Compound & Symmetry & Case & Functional & Remark & Result \\
\hline
Bi2AsP5S12 & Pm & - & DFT-LDA & - & hole conductivity effective mass (directional harmonic mean) 0.693 m₀ \\
Ba4SbTe2I & I4/mmm & - & vdW-DF-cx & - & hole conductivity effective mass (directional harmonic mean) 0.384 m₀ \\
Li2SiSe3 & Cc & - & DFT (PBEsol) & doubtful & hole conductivity effective mass (directional harmonic mean) 0.636 m₀ \\
MgPtO3 & Cmcm & - & r2SCAN meta-GGA & doubtful & hole conductivity effective mass (directional harmonic mean) 2.101 m₀ \\
GaInS2Se & Cm & - & DFT (PBEsol) & doubtful: the gap is so narrow that the bands may be inverted & hole conductivity effective mass (directional harmonic mean) 0.837 m₀ \\
PSeBr & R3m & - & SOGGA & - & hole conductivity effective mass (directional harmonic mean) 0.527 m₀ \\
RbLi2Sb & R3m & - & WC & - & hole conductivity effective mass (directional harmonic mean) 0.406 m₀ \\
AlGa4YN6 & P3m1 & - & DFT (PBEsol) & - & hole conductivity effective mass (directional harmonic mean) 0.640 m₀ \\
rock-salt BaTe & Fm-3m & at 1 GPa & DFT (PBEsol) & - & hole conductivity effective mass (directional harmonic mean) 0.338 m₀ \\
Mn3CoMgO8 & P6_3mc & - & r2SCAN meta-GGA & not the ground state; doubtful & hole conductivity effective mass (directional harmonic mean) 6.769 m₀ \\
TiSi4C5 & P3m1 & - & DFT (PBEsol) & - & hole conductivity effective mass (directional harmonic mean) 0.744 m₀; modulus of rigidity (Hill average) 89.70 GPa; isotropic Young's modulus in the Voigt–Reuss–Hill (VRH) scheme 235.3 GPa; elastic tensor component C11 432.7 GPa; elastic tensor component C12 112.8 GPa \\
ordered Zn0.75Hg0.25Se & Cm & - & r2SCAN meta-GGA & - & hole conductivity effective mass (directional harmonic mean) 0.259 m₀; max. Γ phonon freq. (computed cell) 214.4 cm⁻¹; excess enthalpy over a mechanical mixture of P63mc ZnSe and P63mc HgSe 20.36 meV per atom \\
Zn2HgCd3Te5Se & Cm & - & r2SCAN meta-GGA & - & hole conductivity effective mass (directional harmonic mean) 0.191 m₀; max. Γ phonon freq. (computed cell) 193.5 cm⁻¹; excess enthalpy over a mechanical mixture of Cm Cd3HgZn2Te6 and Cm Cd3HgZn2Se6 7.865 meV per atom \\
Y2S2Se & Immm & - & optB88-vdW & - & hole conductivity effective mass (directional harmonic mean) 0.664 m₀ \\
Rb2PoCl6 & Fm-3m & - & MS-B86bl & - & hole conductivity effective mass (directional harmonic mean) 3.518 m₀ \\
InLiC & F-43m & - & r2SCAN meta-GGA & - & hole conductivity effective mass (directional harmonic mean) 0.101 m₀ \\